Computed values

When a neutral C monovacancy in Sc3CAs [Cmcm, orthorhombic] (30-atom cell, from the pure elements) is calculated with PET-OMat-S (machine-learned potential), the formation energy is 1.46 eV. When a neutral Ga monovacancy (site 3 of 3) in Y2Ir3CoGa4 [P-4m2, tetragonal] (30-atom cell, from the pure elements) is calculated with HSE06 (remark: doubtful: it includes the strain energy of another functional's geometry), the formation energy is 2.13 eV. When neutral antisite Ca on the Rh sublattice in CaMg4Rh [Pmma, orthorhombic] (48-atom cell, from the pure elements) is calculated with GGA-PBEsol, the formation energy is 2.83 eV. We ran GGA-PBEsol on a neutral Al self-interstitial in In3Al5P8 [R3m, rhombohedral] (48-atom cell, from the pure elements) and found that its formation energy is 2.84 eV. When a neutral Si monovacancy (next to 2 Si) in La3PtSi3 [P-1, triclinic] (28-atom cell, from the pure elements) is calculated with SG4 (remark: doubtful: it includes the strain energy of another functional's geometry), the formation energy is 2.62 eV. We ran PET-OMAD-S (machine-learned potential) on a neutral Zr monovacancy (site 2 of 4) in CaPb3Zr4O12 [P1, triclinic] (40-atom cell, from the pure elements) and found that its formation energy is 13.06 eV. We ran MACE-MPA-0 (machine-learned potential) on a neutral Ca self-interstitial in Ca3La2 [R-3m, rhombohedral] (35-atom cell, Ca-rich) and found that its formation energy is 1.88 eV. We ran HSE06 on a neutral Y monovacancy in Y2Sc2In3N7 [C2/m, monoclinic] (42-atom cell, from the pure elements) (remark: doubtful: it includes the strain energy of another functional's geometry) and found that its formation energy is 9.79 eV. When neutral antisite vanadium on the I sublattice in NbVI6 [P-31m, trigonal] (24-atom cell, from the pure elements) is calculated with N12 (remark: doubtful: it includes the strain energy of another functional's geometry), the formation energy is 3.85 eV. We ran MS0 on a neutral Si monovacancy (next to 3 Co and 1 Ni) in HfCoNiSi3 [R3m, rhombohedral] (24-atom cell, from the pure elements) (remark: doubtful: it includes the strain energy of another functional's geometry) and found that its formation energy is 1.71 eV. When neutral antisite Sc on the Pd sublattice (12-fold site) in ScPd5S [P4/mmm, tetragonal] (28-atom cell, from the pure elements) is calculated with OFR2 (remark: doubtful: it includes the strain energy of another functional's geometry), the formation energy is 0.18 eV. We ran HSE06 on neutral antisite Si on the Ti sublattice in Ti2PdSi2 [P4/mbm, tetragonal] (30-atom cell, from the pure elements) (remark: doubtful: it includes the strain energy of another functional's geometry) and found that its formation energy is 3.44 eV.